Hf2P2S (P-3m1), (10-11) surface, 6.2 Å film by PBE -> ⟨dNN⟩ 2.457 Å, slab thickness between the outermost nuclei 5.178 Å, shortest nearest-neighbor distance 2.342 Å
3R-NbS2, atomically thin sheet, 1 layer thick by PBE+D3(BJ) -> ⟨dNN⟩ 2.471 Å, thickness between the outermost atoms 3.132 Å, lattice parameter along the a axis 3.310 Å
(100) SnSi3 surface (Pmma), H-terminated 7.9 Å slab by PBE -> valence band maximum below the vacuum level 4.66 eV
C15 Co2Sc by SCAN -> density of states N(E) averaged over approximately EF ± 0.4 eV 0.823 states/eV per atom, spin polarisation of the electronic states near the Fermi level -43.25 %, largest atomic spin magnetic moment 1.425 μ_B
(001) RuCo surface (Cmcm), thickness t = 11.7 Å by optB86b-vdW -> vacuum work function 5.24 eV
SeS2 (C2), neutral Li interstitial defect, 24 atoms per supercell by PBE+D3(BJ) -> net spin magnetization integrated over the cell 1 μ_B, largest atomic spin magnetic moment 0.194 μ_B
GaAlInSc3N6 (Cm) by LDA (remark: doubtful: it includes the strain energy of another functional's geometry) -> ΔEf -1.40 eV per atom
LiTi3S6 (P-3m1) by PBE+D3(BJ) -> lattice parameter along the a axis 3.364 Å, c-axis length 17.14 Å
AlGaO3, (0001)-oriented film, ≈9-Å-thick layer by HSE06@PBE -> valence band maximum below the vacuum level 7.88 eV
Ni2Cu5 (C2/m), (100) surface, 8.2 Å film by WC (remark: doubtful: it includes the strain energy of another functional's geometry) -> E_surf 2.06 J m⁻²
PtMnSeS3, atomically thin sheet by LDA (remark: doubtful: it includes the strain energy of another functional's geometry) -> mixing enthalpy ΔH_mix with respect to MnPtS4 and MnPtSe4 in the same 2D structure 2.616 meV atom⁻¹
ZrTiSi2 (Pmn21), Al substituting for Si (next to 2 Si, 3 Ti and 4 Zr), 1 in 16 by r2SCAN -> density of states N(E) averaged over approximately EF ± 0.4 eV 0.366 states/eV per atom
GaInSeTe (R3m) by PBE+D3(BJ) -> computed highest occupied to lowest unoccupied eigenvalue gap 0.091 eV
CaAl2PbSi (P3m1) by PET-OMAD-S (machine-learned potential) (remark: without LO-TO splitting) -> maximum zone-center phonon frequency (no LO-TO splitting) 321 cm^-1
InGaBi2 (R-3m) by PW91 (remark: doubtful: it includes the strain energy of another functional's geometry) -> ΔEf 0.09 eV per atom
TaZrCN (R3m) by MS2 -> density of states N(E) averaged over approximately EF ± 0.2 eV 0.299 states/eV per atom, avg. Fermi velocity vF 7.512 10⁵ m/s